crystal & space group & case & method & remark & electron affinity [eV] \\
\hline
nowackiite (Cu6Zn3As4S12) & - & (10-11) surface, terminated by AsS over As, from the bulk band edges & r2SCAN & - & 4.85 \\
Tb3WO6(BO3) & P63 & (10-10) surface, ending in O over O and O, from the bulk band edges & r2SCAN & 4f levels left out & 4.18 \\